Calculated properties

Within LDA, (Mg, Ti)-codoped w-AlN with Mg on 16.7% and Ti on 16.7% of cation sites ((0001) layer under equibiaxial strain of -2%, one Al32Mg8Ti8N48 special quasi-random cell, domain-wall-free polarity inversion through the h-BN-like layered structure) (remark: the same calculation in r2SCAN+rVV10 missed its lab check; real films switch at far lower fields) is found to have an intrinsic coercive field from the path's steepest slope (forward) of 33.4 MV/cm and an intrinsic coercive field from the path's steepest slope (backward) of 32.5 MV/cm.